crystal, space group, system, theory, surface energy [J/m2]
BaIn, Cmcm, "(010) surface plane, thickness t = 12.4 Å", r2SCAN, 0.37